{"formula": "gaseous In(NMe2)⁺", "case": "doublet, cation of: (dimethylamido)indium", "xc": "ωB97X-D3(BJ)", "energy of zero-point vibrations [eV]": 2.156}
{"formula": "gaseous AlH(NH2)2⁺", "case": "doublet, cation of: diamidohydridoaluminium", "xc": "ωB97X-D3(BJ)", "energy of zero-point vibrations [eV]": 1.557, "lowest normal-mode frequency (harmonic) [cm-1]": 150, "highest harmonic frequency ω_max [cm-1]": 3663}
{"formula": "gaseous TaCl5", "case": "name: tantalum pentachloride", "xc": "ωB97X-D3(BJ)", "energy of zero-point vibrations [eV]": 0.183, "lowest normal-mode frequency (harmonic) [cm-1]": 62, "highest harmonic frequency ω_max [cm-1]": 425}
{"formula": "gaseous ZnEt2(NCMe)⁻", "case": "doublet, anion of: (acetonitrile)diethylzinc", "xc": "ωB97X-D3(BJ)", "remark": "the ion is at best metastable", "energy of zero-point vibrations [eV]": 4.680}
{"formula": "gaseous GeMe3(OiPr)", "case": "name: isopropoxytrimethylgermane", "xc": "ωB97X-D3(BJ)", "energy of zero-point vibrations [eV]": 5.692}
{"formula": "gaseous Fe(dmbd)⁺", "case": "quartet, cation of: (2,3-dimethylbutadiene)iron", "xc": "ωB97X-D3(BJ)", "energy of zero-point vibrations [eV]": 3.894}
{"formula": "gaseous RuF(NH2)⁺", "case": "quartet, cation of: amidofluororuthenium", "xc": "ωB97X-D3(BJ)", "energy of zero-point vibrations [eV]": 0.752, "lowest normal-mode frequency (harmonic) [cm-1]": 109, "highest harmonic frequency ω_max [cm-1]": 3559}
{"formula": "gaseous Ir(MeCp)(CO)", "case": "name: carbonyl(methylcyclopentadienyl)iridium", "xc": "ωB97X-D3(BJ)", "remark": "a ground state's spin is unsure", "energy of zero-point vibrations [eV]": 3.283}
{"formula": "gaseous GaMe(CF3)", "case": "name: methyl(trifluoromethyl)gallium", "xc": "ωB97X-D3(BJ)", "energy of zero-point vibrations [eV]": 1.324}
{"formula": "gaseous IrMe(CO)⁺", "case": "doublet, cation of: carbonyl(methyl)iridium", "xc": "ωB97X-D3(BJ)", "energy of zero-point vibrations [eV]": 1.217, "lowest normal-mode frequency (harmonic) [cm-1]": 124, "highest harmonic frequency ω_max [cm-1]": 3177}
{"formula": "gaseous Ru(EtCp)⁻", "case": "triplet, anion of: (ethylcyclopentadienyl)ruthenium", "xc": "ωB97X-D3(BJ)", "remark": "a ground state's spin is unsure", "energy of zero-point vibrations [eV]": 3.768}
{"formula": "gaseous W(CO)4(SMe2)⁺", "case": "doublet, cation of: tetracarbonyl(dimethyl sulfide)tungsten", "xc": "ωB97X-D3(BJ)", "energy of zero-point vibrations [eV]": 3.025}
{"formula": "gaseous InI2⁺", "case": "singlet, cation of: indium diiodide", "xc": "ωB97X-D3(BJ)", "energy of zero-point vibrations [eV]": 0.039}
{"formula": "gaseous Se(SiMe3)⁺", "case": "triplet, cation of: (trimethylsilyl)selenium", "xc": "ωB97X-D3(BJ)", "energy of zero-point vibrations [eV]": 3.048}
{"formula": "gaseous ZnEt(OtBu)", "case": "name: (tert-butoxo)(ethyl)zinc", "xc": "ωB97X-D3(BJ)", "energy of zero-point vibrations [eV]": 5.196}
{"formula": "gaseous Ti(iPr)(OMe)3", "case": "name: isopropyltrimethoxotitanium", "xc": "ωB97X-D3(BJ)", "energy of zero-point vibrations [eV]": 5.947}
{"formula": "gaseous [(GaF3)2]⁺", "case": "doublet, cation of: gallium trifluoride dimer", "xc": "ωB97X-D3(BJ)", "energy of zero-point vibrations [eV]": 0.401, "lowest normal-mode frequency (harmonic) [cm-1]": 98, "highest harmonic frequency ω_max [cm-1]": 816}
{"formula": "gaseous Ir(MeCp)(chd)⁻", "case": "doublet, rearranged, anion of: (1,3-cyclohexadiene)(methylcyclopentadienyl)iridium", "xc": "ωB97X-D3(BJ)", "remark": "the ion is at best metastable", "energy of zero-point vibrations [eV]": 6.369}
{"formula": "gaseous PbBr2⁻", "case": "doublet, anion of: lead dibromide", "xc": "ωB97X-D3(BJ)", "energy of zero-point vibrations [eV]": 0.025}
{"formula": "gaseous H2S2", "case": "name: disulfane", "xc": "ωB97X-D3(BJ)", "energy of zero-point vibrations [eV]": 0.515}
{"formula": "gaseous HfH(NMe2)3⁻", "case": "doublet, anion of: tris(dimethylamido)hydridohafnium", "xc": "ωB97X-D3(BJ)", "remark": "more diffuse functions might bind the anion more; the ion is at best metastable", "energy of zero-point vibrations [eV]": 6.742}
{"formula": "gaseous Al(vinyl)2", "case": "name: divinylaluminium", "xc": "ωB97X-D3(BJ)", "energy of zero-point vibrations [eV]": 2.278}
{"formula": "gaseous GaMe2(nPr)⁺", "case": "doublet, cation of: dimethyl(propyl)gallium", "xc": "ωB97X-D3(BJ)", "energy of zero-point vibrations [eV]": 4.470}
{"formula": "gaseous CFClBr⁻", "case": "singlet, anion of: bromochlorofluoromethyl radical", "xc": "ωB97X-D3(BJ)", "energy of zero-point vibrations [eV]": 0.171}